Calculated properties

Q: What does PW6B95-D3(BJ)//ωB97X-D3(BJ) give for the gas-phase complex formed between AlCl3 and (CH3)3CNH2 before protolysis releases HCl and leaves Al((CH3)3CNH)Cl2 (singlet state) (remark: not checked against measurements)?
A: The enthalpy at 298 K relative to the separated reactants is -172.6 kJ/mol.

Task: estimate the r2SCAN+rVV10 result for Ge(100)-p(2×2) + 0.8 HF/nm², adsorbed on the bare buckled-dimer surface (periodic surface cell, 1.28 nm² in area) (remark: from a provisional projection).
Answer: mean ICOHP of the intact back bonds to Ge before the modification (surface Ge bonded to 1 F of the added atoms) -4.59 eV and mean ICOHP of the intact back bonds to Ge after the modification (surface Ge bonded to 1 F of the added atoms) -5.07 eV

Q: What does HSE06 give for Mg substituting for Al adjacent to F substituting for O in alpha-Al2O3 in R-3c (ground-state structure at each charge state q) (remark: not checked against measurements)?
A: The transition level above valence band (+1/0) is 0.30 eV, the pressure coefficient of the transition level's height above the valence band (+1/0) is -7 meV/GPa and the pressure coefficient of the transition level's depth below the conduction band (+1/0) is 58 meV/GPa.

Q: What does PBEsol ΔSCF on r2SCAN+rVV10 geometries give for an O atom (bonded to C and Hf; accepting an H bond from O; one of 4 alike) of intact adsorbed Hf(OMe)4 on (0001) surface of 4H-SiC with every top-layer Si atom terminated by a single OH (adsorption density 1.02 nm⁻²) (remark: its lab check passed, but had no case like this; an idealized termination)?
A: The core-level O 1s binding energy (from the vacuum level of the adsorbate-free surface, calibrated to one measured line) is 535.75 eV.

Task: estimate the r²SCAN result for α-AlTi3C2 (remark: not checked against measurements).
Answer: share of the Fermi surface area (open sheets) 98 % and share of the Fermi surface area (closed electron pockets) 2 %

Task: estimate the r2SCAN+rVV10 result for an N atom (bonded to 3 F, and to Rh of the surface) of intact adsorbed NF3 on bare (111)-oriented rhodium surface (adsorption density 1.01 nm⁻²) (remark: at best metastable, as a reacted form is lower).
Answer: bond length N-F 1.41 Å, bond length N-Rh (to the surface) 1.98 Å and height above the adsorbate-free surface's top heavy atom 2.2 Å

Q: What does PBEsol give for polar orthorhombic (Pca21) HfO2 with Nb on 12.5% of the cation sites and N on 6.25% of the anion sites (stress-free, one quasi-random Hf28Nb4O60N4 cell)?
A: The mean static permittivity (at fixed strain) is 24.8, the static permittivity along the long axis a (at fixed strain) is 22.2, the static permittivity along b (at fixed strain) is 27.3 and the static permittivity along the polar axis c (at fixed strain) is 25.0.

Q: What does r²SCAN give for the 180° domain wall parallel to (31-40) in ZnS (wurtzite, P6_3mc) (an IDB* broken by a kink at every 3.5 cells, which steps forward by shifting these kinks along, with both directions across the polar axis strained by +4%) (remark: not checked against measurements)?
A: The wall energy is 120.8 mJ/m², the barrier for the whole wall to move one step is 50.7 mJ/m² and the change in polarization across the wall is 116.1 μC/cm².

Q: What does r2SCAN+rVV10 give for the reaction Ru(tmm)(CO)3 → Ru(tmm)(CO)2* + CO* (Ru(tmm)(CO)3 = tricarbonyl(trimethylenemethane)ruthenium) at a full inhibitor layer of ethanol (bound by EtOH → C2H5O* + ½ H2; 4.2 per nm²), less one molecule per cell, on Pt (111), bare (1.67 nm² of surface per supercell) (remark: not checked against measurements; the top may be a constrained point on the way into the layer)?
A: The transition-state energy (relative to the separated reactants) is 0.12 eV and the shift of the transition-state energy by the inhibitor (inhibited less uninhibited surface, each at its best site) is 3.81 eV.

Task: estimate the r2SCAN on HSE06 geometries result for B substituting for Si in Si2N2O in Cmc21 (charge 0, spin 1/2, about C1 symmetry, nucleus: O with 1 B at 1.45 Å and 1 Si at 1.62 Å, 2.45 Å from the atom with the most spin) (remark: in a test radical the isotropic part was over 25% off the all-electron value).
Answer: isotropic ¹⁷O hyperfine coupling a -17.5 MHz and axial ¹⁷O hyperfine coupling b (A∥ = a + 2b) -9.31 MHz

Q: What does LAK on r2SCAN geometries give for an O atom (neighbours Ga at 1.83 Å (which has 4 O), Ga at 1.86 Å (3 O), In at 2.22 Å (6 O); 3.11 Å from the defect) at an O vacancy (charge +1; the missing O was bonded to 2 In and 1 Ga; nearest metals In at 2.4 Å, In at 2.5 Å, Ga at 3.1 Å, Ga at 3.1 Å and In at 3.5 Å) in amorphous InGaZnO4 of low density (5.24 g/cm³) (remark: a learned potential made the glass; this form is never the stable one in HSE06)?
A: The net s spin on the atom (in its PAW sphere) is 0.006 electrons and the net p spin on the atom (in its PAW sphere) is 0.056 electrons.

Task: estimate the HSE06+D3(BJ) result for an O dangling bond backed by one Al near the amorphous Al2O3/monolayer WSe2 interface (1.0 Å from interface 2 on the amorphous Al2O3 side) (remark: one site in one model; one charge is only metastable; a nearby site is lower; a lower state of another sort isn't counted; the defect moves or rebonds away from this site; this method missed its lab check).
Answer: transition level above valence band of monolayer WSe2 (0/-1) -0.44 eV, transition level below conduction band of monolayer WSe2 (0/-1) 2.19 eV, transition level above valence band of amorphous Al2O3 (0/-1) 1.78 eV and transition level below conduction band of amorphous Al2O3 (0/-1) 3.66 eV

Task: estimate the r²SCAN result for Ir in Fm-3m (stretched along [111] with all other stress components relaxed to a constant 4 GPa hydrostatic pressure, stress and strain in excess of their hydrostatic values) (remark: past the first instability in r2SCAN).
Answer: volume change (at 10% tensile strain) 6.6 %, volume change (at 12.5% tensile strain) 8.3 %, volume change (at 15% tensile strain) 9.9 %, volume change (at 17.5% tensile strain) 11.6 %, volume change (at 20% tensile strain) 13.2 % and volume change (at 22.5% tensile strain) 14.9 %

Q: What does r2SCAN+rVV10 give for a vacancy of S beside a vacancy of S in free-standing monolayer PdS2 (pentagonal)?
A: The most stable charge with Fermi level in mid gap is 0.00 e.

Task: estimate the r²SCAN result for the Σ7 (21-30)[0001] symmetric tilt grain boundary in hcp Hf (remark: not checked against measurements; may depend on the cell's size).
Answer: work of separation to the crystal's plain, relaxed faces 3.37 J/m²

Task: estimate the LAK on r2SCAN geometries result for an O atom (bonded to 2 In and 1 Zn; 2.80 Å from the defect) at an O vacancy holding one H (charge +1; as H on metal; the missing O was bonded to 3 In; nearest metals In at 2.1 Å, In at 2.3 Å, In at 2.4 Å, In at 2.9 Å and Zn at 3.2 Å) in amorphous indium gallium zinc oxide with an atomic ratio of In:Ga:Zn = 10:1:1 (remark: such values missed their lab check; a learned potential made the glass).
Answer: quadrupole coupling C_Q of ¹⁷O 4.21 MHz